DFT results

Task: estimate the r2SCAN+U result for Cu3Mg2TaO6 [C2/m].
Answer: mean atomic volume 11.8 Å^3/atom

Q: What does optB86b-vdW give for NaPt2S3 [P-3m1]?
A: The mean atomic volume is 20.2 Å^3/atom.

Task: estimate the r²SCAN result for Al₂GeMo₂Si [P4mm].
Answer: mean atomic volume 14.6 Å^3/atom

Q: What does r2SCAN+rVV10 give for LiPtTe₂ [P3̄m1]?
A: The mean atomic volume is 22.1 Å^3/atom.